Calculated properties

At the transition-state theory on optB88-vdW//r2SCAN+rVV10 (no better than guessing on published processes) level, the initial uptake of bis(ethylcyclopentadienyl)ruthenium after the inhibitor aniline (100 Pa; a full layer wherever it stays) on bare (0001)-oriented Ru relative to (0001)-oriented β-Si₃N₄ with surface group densities of 6.0 nm⁻² for OH and 6.0 nm⁻² for NH (P_prec = 10 Pa) (remark: r2SCAN+rVV10 missed its lab check on sticking probabilities; first steps on ideal surfaces, not a film's selectivity; the slab has a lower form; this approach missed its lab check on selectivity; uptake on Ru(0001) may be too high) shows a decimal log of the ratio of uptake rates on Ru(0001) and on OH-terminated Si₃N₄ at 150 °C of 19.1, a decimal log of the ratio of uptake rates on Ru(0001) and on OH-terminated Si₃N₄ at 250 °C of 15.2 and a decimal log of the ratio of uptake rates on Ru(0001) and on OH-terminated Si₃N₄ at 350 °C of 12.5. At the transition-state theory with Eckart tunneling on PBE0-D3(BJ)//ωB97X-D3(BJ) level, the reaction of SiCl(CH₃)₃ with HI to form SiI(CH₃)₃ and HCl in the gas phase (remark: the same calculation in ωB97M-V missed its lab check on rates) shows a log10 of the bimolecular rate constant in cm³/(molecule·s) at 100 °C (high-pressure limit) of -32.7, a log10 of the bimolecular rate constant in cm³/(molecule·s) at 200 °C (high-pressure limit) of -28.5, a log10 of the bimolecular rate constant in cm³/(molecule·s) at 300 °C (high-pressure limit) of -25.8 and a log10 of the bimolecular rate constant in cm³/(molecule·s) at 400 °C (high-pressure limit) of -23.8. According to r2SCAN+rVV10, the band of the Si-H stretch of SiH3 bonded to O (the lower in wavenumber of 2 such; one mode per cell) at the reacting site after the step O-H* + SiH3(NiPr2) → O-SiH3* + HNiPr2 on amorphous SiO2 with 4.1 OH per nm² (1.5 nm² cell) (remark: one small patch, and a learned potential made the glass; the product may have lower forms) has a mean bond distance of the stretching bonds of 1.492 angstrom and a Cartesian spring constant between the bonded atoms along the internuclear axis of 15.5 eV/Å². According to ωB97M-V//ωB97X-D3(BJ), the gas-phase dissociation ScCl2(OiPr)⁺ → ScCl(OiPr)⁺ + Cl (remark: not checked against measurements) has an E_diss at 0 K of 1.78 eV. At the rev-vdW-DF2 level, a single Ni_Si defect 4.4 Å beneath the Si-terminated (111) surface of C54-TiSi₂ (crystal axes a, b, c in order of increasing length) (remark: this method missed its lab check on pure metals; the clean surface is partly reconstructed) shows a substitution energy relative to bulk Si and ferromagnetic bulk Ni of 0.68 eV. According to ωB97X-D3(BJ), gaseous GaHF (name: fluorohydridogallium) has a harmonic frequency ω_1 (of 3 modes, lowest first) of 541 cm-1, a harmonic frequency ω_2 (of 3 modes, lowest first) of 652 cm-1 and a harmonic frequency ω_3 (of 3 modes, lowest first) of 1771 cm-1. At the HSE06 level, Mn on Si's site in Si2N2O (Cmc21) (in its lowest form at each charge) (remark: the supercell may bias an open shell's anisotropy; not checked against measurements) shows a rate of change of the formation energy with equibiaxial tensile strain in (001), charge -2, Fermi level at the top of the valence band of -262 meV/% and a first derivative of the defect formation energy with respect to tensile strain, [100] uniaxial stress, q = -2, Fermi level pinned at the top of the valence band of -147 meV/%. According to r2SCAN + T-matrix and Boltzmann transport, a Na dopant on an Al site in 2H-AlN (direction-averaged, q = -2, n_def = 1e20 cm⁻³, carrier-phonon scattering not included) (remark: this method missed its lab check on dopants that give free carriers; the defect's scattering is probably a little low) has a decrease in the lattice contribution to the thermal conductivity at 300 K of 49 % and an increase in thermal resistivity at 300 K of 2.7 m K/kW. According to r2SCAN+rVV10, the reaction O-H* + Ru(EtCp)2 → O-Ru(EtCp)* + EtCpH (Ru(EtCp)2 = bis(ethylcyclopentadienyl)ruthenium) at a full inhibitor layer of butanethiol (bound by BuSH + OH* → C4H9S* + H2O; 5.2 per nm²) on a-InGaZnO₄ with an OH site density of 6.9 sites/nm² (1.16 nm² of surface per supercell) (remark: not checked against measurements; from a constrained structure, not a true saddle; one patch of a glass that a learned potential made; the slab has a lower form) has an ETS relative to the separated reactants of 5.48 eV, an activation barrier from the adsorbed state of 6.17 eV and a transition-state energy difference between the inhibited and uninhibited surfaces (inhibited − uninhibited, each at its best site) of 4.86 eV. According to r2SCAN, O in an interstitial site of the Σ3 (111)[11̄0] symmetric tilt boundary of CsCl-type RuAl (boundary loaded with 1.62 solute atoms per nm²) (remark: not checked against measurements) has a segregation energy relative to the equivalent site in bulk RuAl (negative if bound), most stable site of -0.62 eV. At the ωB97M-V//ωB97X-D3(BJ) level, gaseous Sn(hmds) (name: (bis(trimethylsilyl)amido)tin) shows a Sn 5p AO contribution to the ionized MO (vertical ionization) of 92 % and a root-mean-square (RMS) radius of the orbital from which the electron is removed in vertical ionization of 1.9 angstrom. At the ωB97M-V//ωB97X-D3(BJ) level, the SiF(SH) + F⁺ dissociation channel of isolated SiF₂(SH)⁺ (remark: not checked against measurements) shows an E_diss at 0 K of 14.09 eV. According to RPBE-D3(0) on r2SCAN+rVV10 geometries, the system of one He atom and a single unsupported 1H-WS₂ sheet without defects (remark: r2SCAN+rVV10 missed its lab check on the few such cases measured) has an E(physisorbed system) − E(clean surface) − E(free adsorbate) of -0.034 eV and an energy in the potential well inside the pore with respect to the isolated gas species of 5.93 eV. According to r2SCAN, an isolated 0.99 nm thick (110) slab of CuAl₂ (I4/mcm) (9-layer slab, Al-terminated on both sides, outermost Al–Al interlayer spacing 1.35 Å before relaxation, ordered F adlayer on the top surface at 4.9 atoms/nm², transport along [001] at 300 K) (remark: not checked against measurements) has a G_ball/W (ΔEF = -0.2 eV) of 7.07 G₀/nm, a G_ball/W (ΔEF = -0.1 eV) of 7.30 G₀/nm, a G_ball/W (ΔEF = +0.1 eV) of 6.51 G₀/nm and a G_ball/W (ΔEF = +0.2 eV) of 5.98 G₀/nm. According to rev-vdW-DF2//r2SCAN+rVV10, the reaction Ru(EtCp)2 → C14H17Ru* + H* (by C-H scission; Ru(EtCp)2 = bis(ethylcyclopentadienyl)ruthenium) at a full inhibitor layer of 1,3-dimethylimidazol-2-ylidene (bound by IMe → C5H7N2* + ½ H2; 3.8 per nm²) on bare (0001) face of ruthenium (1.57 nm² of surface per supercell) (remark: not checked against measurements; a higher saddle may lie on the way) has an ETS relative to the separated reactants of 2.46 eV, an activation barrier from the adsorbed state of 3.06 eV and a transition-state energy difference between the inhibited and uninhibited surfaces (inhibited − uninhibited, each at its best site) of 4.30 eV. According to ωB97X-D3(BJ), gaseous AlCl2(NHtBu) (name: (tert-butylamido)dichloroaluminium) has a zero-point vibrational energy (ZPVE) of 3.891 eV. At the HISS level, an oxygen divacancy in monoclinic Ga₂O₃ (O sites with 3 Ga ligands, mean bond length 1.87 Å, and 3 Ga ligands, mean bond length 1.87 Å, net spin moment 1 μB when the charge is +1 and 0 μB when it is 0, metastable geometry at charge +1) (remark: one charge is never the lowest (negative U)) shows a mass-weighted structural difference ΔQ = (Σ mi ΔR_i²)^½ between charge states +1 and 0 of 3.47 amu^½ Å and a maximum ionic displacement between the +1 and 0 charge states of 0.26 angstrom. At the binary-encounter-Bethe (BEB) theory on Hartree-Fock orbitals with an ωB97M-V threshold level, gaseous PCl4 (name: phosphorus tetrachloride) (remark: not checked against measurements) shows an electron-impact TICS at 10 eV of 0.125 Å², an electron-impact TICS at 12 eV of 0.325 Å², an electron-impact TICS at 15 eV of 1.58 Å², an electron-impact TICS at 20 eV of 5.08 Å², an electron-impact TICS at 30 eV of 9.99 Å² and an electron-impact TICS at 50 eV of 14.0 Å². According to r2SCAN+rVV10//rev-vdW-DF2, the reaction RhCl(CO)₂* + AlH₂* → Rh(CO)₂* + AlH₂Cl* on the Al/Rh-terminated RhAl(110) surface (remark: the same calculation in rev-vdW-DF2 missed its lab check; the saddle is only one stage's, and another may be higher; DFT didn't follow the whole path; the saddle is mainly another motion than the bond's breaking) has a reaction barrier referenced to the separately adsorbed reactants of 0.58 eV. According to DD-PBE0, N_O in amorphous In-Ga oxide (In:Ga = 3:1) (at the oxygen site whose three bonds to indium measured 2.14, 2.19 and 2.28 Å before defect formation) (remark: a learned potential made the glass; not checked against measurements, and a related check on crystals missed; one site in one model) has a (+1/−1) thermodynamic transition level below the conduction band edge of 0.60 eV and a (+1/−1) thermodynamic transition level above the valence band edge of 2.51 eV. According to a collision-limit estimate on CCSD(T)//PBE0-D3(BJ), the gas-phase reaction Ru(CO)3 → Ru(CO)2 + CO (remark: not checked against measurements; a ground state's spin is unsure) has a log₁₀ of the upper-bound high-pressure-limit rate coefficient in s⁻¹ at 200 °C of 0.7, a log₁₀ of the upper-bound high-pressure-limit rate coefficient in s⁻¹ at 300 °C of 3.6 and a log₁₀ of the upper-bound high-pressure-limit rate coefficient in s⁻¹ at 400 °C of 5.6. According to r2SCAN on r2SCAN+rVV10 geometries, an O atom (in C8H8O2Ru; bonded to C, and to 2 Mo of the surface) of reacted tricarbonyl(1,3-cyclohexadiene)ruthenium (split into C8H8O2Ru (on Mo and O) and CO (on Mo)) on (110) surface of molybdenum with a 2×1 superstructure of oxygen in threefold hollows at half-monolayer coverage (surface concentration Γ = 0.89 nm⁻²) (remark: other products may be lower) has a ground-state Bader charge of O of -1.18 e, a Bader charge on O in the core-hole state, including the charge of the hole of -0.77 e and a number of electrons gained by the adsorbate on core-hole formation from Bader analysis, which overestimates the charge transfer of 0.86. At the r2SCAN with HSE06 band edges level, a C dopant on a Hf site in HfO₂ (Pca2₁) (remark: the carriers may be the host's own; a charge may not be stable; the host's gap may be too narrow; the carriers probably lie mostly on the host's atoms) shows a (+4/+3) thermodynamic transition level above the valence band edge of 0.39 eV and a (+4/+3) thermodynamic transition level below the conduction band edge of 5.70 eV. According to HSE06, interstitial N paired with an As dopant on a Si site in 4H-SiC (4H polytype, charge +1, spin 1/2, on the quasi-cubic site of Si, about C1 symmetry, nucleus: As with 4 C at 1.84 to 1.92 Å, part of the defect, 1.84 Å from the atom with the most spin) has a ⁷⁵As nuclear quadrupole coupling constant of -38.5 MHz, a nuclear quadrupole coupling asymmetry η of 0.65, an integrated spin magnetization in the atom's Voronoi volume of -0.001 electrons, a s-orbital spin population in the atom's PAW sphere of -0.004 electrons, a PAW-sphere p spin population of the atom of -0.018 electrons and a d-orbital spin population in the atom's PAW sphere of 0.013 electrons.